Computed values

At the LDA (VWN) level, InSeBr (indium selenide bromide) (No. 11) (remark: doubtful: it includes the strain energy of another functional's geometry) shows an energy relative to the P63mc structure of 6.48 meV/atom.
At the PBEsol+SOC level, CaFe3O4 (No. 221) (uud state) shows a density of states within about 0.2 eV of the Fermi level of 1.275 states/eV per atom, a largest spin moment on one atom of 3.545 μB, a largest orbital moment on one atom, in size of 0.158 μB and an energy relative to the parallel start of 165.6 meV per Fe atom.
At the optB88-vdW level, ordered InAs0.375Sb0.625 (No. 21) shows a density of states within about 0.4 eV of the Fermi level of 0.425 states/eV per atom.
According to r2SCAN, Ag2AlInO4 (P2/m) has a volume of 13 Å³ per atom.
According to SCAN0, Mg2O3Sr (No. 71) (same cell size and shape as BaMg2O3) has a computed band gap of 5.7 eV.
According to HSE06, Sc2Al2GaN5 (R-3m) has a computed band gap of 2.4 eV.
According to SevenNet-0 (machine-learned potential), EuRbSe2 (No. 166) has a bulk modulus of 28 GPa.
At the PET-OMAD-S (machine-learned potential) level, Cu4In4Mg3Pb3 (No. 12) (C2/m atomic arrangement with 75% mixed pairs) shows an energy relative to the C2/m order with 100% unlike pairs of 3.741 meV/atom.